Formula  Space group  Theory  E_f [eV atom⁻¹]  expt.
LiCaAu₅  I4̄m2  r2SCAN meta-GGA  -0.54  -
InAlO3  R-3  r2SCAN meta-GGA  -2.52  -
K₃YSi₂O₇  P6₃/mcm  r2SCAN meta-GGA  -2.94  -
NpHBr₂  P6₃/mmc  r2SCAN+rVV10  -1.50  -
YNiGa  Pnma  r2SCAN+rVV10  -0.66  -
ScHfSn  P4/nmm  r2SCAN meta-GGA  -0.56  -
LuRh2Tl  Fm-3m  r2SCAN meta-GGA  -0.62  -
VFe₃Al₂  Cmmm  r2SCAN meta-GGA  -0.20  -
RbCu₂Sb₂  C2/m  r2SCAN+rVV10  -0.21  -
Ca2NiRh3  R-3m  r2SCAN meta-GGA  -0.40  -
Hf₄Co₂Cd₅  P2/m  r2SCAN meta-GGA  -0.14  -
Au₂GaBS₄  I4̄  HSE06 hybrid DFT  -0.30  -
Sr₂CuSn₃  Cm  r2SCAN meta-GGA  -0.48  -
Eu₂SiN₃  Cmce  r2SCAN meta-GGA  -1.43  -
BiCuS₂  Pnma  r2SCAN+rVV10  -0.37  formation enthalpy = -138.2 kJ/mol (298 K, EMF)
TiTa₂Mo  F4̄3m  r2SCAN meta-GGA  0.01  -